## CsGaUO<sub>2</sub>(PO<sub>4</sub>)<sub>2</sub> (No. 2)
r²SCAN results
optical dielectric constant: 2.60
ionic part of the relative permittivity: 3.83
refractive index n: 1.61
optical birefringence: 0.101
sub-gap reflectivity R: 0.055
electronic polarizability α<sub>e</sub>: 21.7 Å³ per formula unit